Calculated properties

Calculations on tetragonal CoSn2(100) on rhombohedral Ba2BiSbO6(0001), fit 3 with r2SCAN+rVV10 yield a shortest interfacial contact distance of 2.11 Å and an interface dipole (ID) of 2.23 eV.

With r2SCAN+rVV10, we obtain for orthorhombic MoO3(100) on cubic LaAlO3(110) an ideal work of separation (W_sep) of 0.405 J m-2, a shortest interfacial contact distance of 2.68 Å and an interface dipole (ID) of 0.403 eV.

With r2SCAN+rVV10 with HSE06 band edges, we obtain for the cubic BaS(100)/SiC(110) (F-43m) interface a VBO (BaS − SiC) of -0.925 eV and a CBO (BaS − SiC) of -0.0838 eV.

With r2SCAN+rVV10, we obtain for rock-salt MgO(100) on rhombohedral CrCl3(0001) an ideal work of separation (W_sep) of 0.316 J m-2, a shortest interfacial contact distance of 3.00 Å and an interface dipole (ID) of -0.00357 eV.

With r2SCAN+rVV10 with HSE06 band edges, we obtain for the rock-salt LiF(100)/sodalite-type Ca4Al6O13(100) interface a VBO (LiF − Ca4Al6O13) of -3.57 eV and a CBO (LiF − Ca4Al6O13) of 2.68 eV.

Calculations on Y3Ga2Te2 in P-6m2 with r2SCAN+rVV10 (remark: the magnetic order is undecided) yield a largest atom-resolved magnetic moment of 0.28 μ_B, a μ_0M_s of 0.00 T, a magnitude of the spin polarisation P at the Fermi energy of 0.00 % and a magnetic energy difference ΔE = E_other − EFM (lowest-energy other order) of -1 meV per magnetic atom.

Calculations on I-42d SiO2(001) on Pca21 ZrO2(100), fit 3 with r2SCAN+rVV10 with HSE06 band edges yield a VBO (SiO2 − ZrO2) of -1.43 eV and a CBO (SiO2 − ZrO2) of 0.893 eV.

Calculations on monoclinic Co2Al9(001) on tetragonal PbF4(001) with r2SCAN+rVV10 yield a shortest interfacial contact distance of 1.68 Å and an interface dipole (ID) of -4.04 eV.

With r2SCAN+rVV10, we obtain for a PtO2/GaSe van der Waals heterostructure an Eb of 15.0 meV/Å^2, an interlayer separation of 3.04 Å and an interfacial dipole shift of 0.165 eV.

With r2SCAN with HSE06 band edges, we obtain for Ir on SiGe(001) a barrier height ΦBn of 0.839 eV and a barrier height ΦBp of 0.195 eV.

Calculations on tetragonal Y2BiO2(001) on orthorhombic Zn2SnO4(001) [spinel (100)] with r2SCAN+rVV10 yield a shortest interfacial contact distance of 2.21 Å and an interface dipole (ID) of 0.665 eV.

Calculations on palmierite-type Ba3P2O8(0001) on tetragonal BaTiO3(100) with r2SCAN+rVV10 yield an ideal work of separation (W_sep) of 0.723 J m-2, a shortest interfacial contact distance of 2.09 Å and an interface dipole (ID) of -2.94 eV.